Computed values

According to rVV10, ZrSnSe2Te2 in P2/m (remark: without LO-TO splitting) has a highest zone-center phonon frequency of 210 cm⁻¹.